- tetragonal AuHg₂GaS₄ in I4̄2m, No. 121: GGA-PBEsol density 7.089 g cm⁻³, ⟨dNN⟩ 2.398 Å, lattice parameter a 5.731 Å, lattice constant c 11.36 Å, ⟨dNN⟩ (Au site, 4-fold coordination) 2.489 Å
- orthorhombic In₃Ga₃NSb₅ in Pmm2, No. 25: r²SCAN density 6.678 g cm⁻³, ⟨dNN⟩ 2.667 Å, lattice parameter a 4.363 Å, lattice constant b 5.684 Å, lattice constant c 11.80 Å, ⟨dNN⟩ (N site, 6-fold coordination) 2.715 Å
- monoclinic Ta₂Pd₃Au₄ in C2/m, No. 12: r²SCAN density 16.61 g cm⁻³, ⟨dNN⟩ 2.778 Å, lattice parameter a 9.127 Å, lattice constant b 3.938 Å, lattice constant c 8.614 Å, conventional unit cell angle β 108.5 °
- tetragonal KScSe₂ in P4/mbm, No. 127: r²SCAN density 3.507 g cm⁻³, ⟨dNN⟩ 2.835 Å, lattice parameter a 7.893 Å, lattice constant c 3.679 Å, ⟨dNN⟩ (Sc site, 4-fold coordination) 2.625 Å
- tetragonal carbon disulphide in P4₂/mnm, No. 136: r²SCAN+D3(BJ) density 1.582 g cm⁻³, ⟨dNN⟩ 1.547 Å, lattice parameter a 5.241 Å, lattice constant c 5.819 Å, average distance from the S site to the atoms in its nearest-neighbour shell 1.547 Å [experiment: CS2 (Cmce): density 1.554 g/cm³]
- trigonal Ru₅Ni₂Ge₄ in P3m1, No. 156: r²SCAN density 9.924 g cm⁻³, ⟨dNN⟩ 2.478 Å, lattice parameter a 4.096 Å, lattice constant c 10.52 Å, average distance from the Ru site to the atoms in its nearest-neighbour shell 2.692 Å
- Fe2WMoS8 in Imm2: rev-vdW-DF2 density 5.240 g cm⁻³, ⟨dNN⟩ 2.338 Å, lattice parameter a 3.153 Å, lattice constant b 23.84 Å, lattice constant c 5.463 Å, ⟨dNN⟩ (Fe site, 6-fold coordination) 2.268 Å
- tetragonal ZnCoS₂ in P4̄m2, No. 115: rVV10 density 4.095 g cm⁻³, ⟨dNN⟩ 2.366 Å, lattice parameter a 3.957 Å, lattice constant c 4.881 Å, ⟨dNN⟩ (S site, 4-fold coordination) 2.366 Å
- InSbS2 in C2/m: r²SCAN density 4.659 g cm⁻³, ⟨dNN⟩ 2.541 Å, lattice parameter a 16.68 Å, lattice constant b 3.958 Å, lattice constant c 6.503 Å, conventional unit cell angle β 93.16 °
- trigonal PbGe₂Se₂Te in P3m1, No. 156: r²SCAN density 6.511 g cm⁻³, ⟨dNN⟩ 2.803 Å, lattice parameter a 4.145 Å, lattice constant c 10.93 Å, ⟨dNN⟩ (Ge site, 6-fold coordination) 2.937 Å
- monoclinic SnPSe₂ in P2₁/m, No. 11: GGA-PBEsol density 5.197 g cm⁻³, ⟨dNN⟩ 2.524 Å, lattice parameter a 4.306 Å, lattice constant b 3.902 Å, lattice constant c 11.70 Å, conventional unit cell angle β 90.68 °
- HfMo2Mn in F-43m: GGA-PBEsol density 11.69 g cm⁻³, ⟨dNN⟩ 2.697 Å, lattice parameter a 6.229 Å, ⟨dNN⟩ (Hf site, 8-fold coordination) 2.697 Å
- cubic Ca₂AlBiO₆ in Fm3̄m, No. 225: HSE06 density 5.721 g cm⁻³, ⟨dNN⟩ 2.072 Å, lattice parameter a 7.821 Å, ⟨dNN⟩ (Ca site, 12-fold coordination) 2.766 Å
- tetragonal Mo₆InSi in P4/mmm, No. 123: r²SCAN density 9.525 g cm⁻³, ⟨dNN⟩ 2.696 Å, lattice parameter a 4.347 Å, lattice constant c 6.630 Å, ⟨dNN⟩ (In site, 12-fold coordination) 2.900 Å
- Ti2Mg3Al3 in Pmmm: r²SCAN density 2.964 g cm⁻³, ⟨dNN⟩ 2.859 Å, lattice parameter a 4.109 Å, lattice constant b 4.202 Å, lattice constant c 8.098 Å, ⟨dNN⟩ (Mg site, 12-fold coordination) 2.924 Å
- monoclinic In₂GaAs₃ in C2/m, No. 12: GGA-PBEsol density 6.659 g cm⁻³, ⟨dNN⟩ 2.659 Å, lattice parameter a 5.669 Å, lattice constant b 5.543 Å, lattice constant c 16.64 Å, conventional unit cell angle β 90.84 °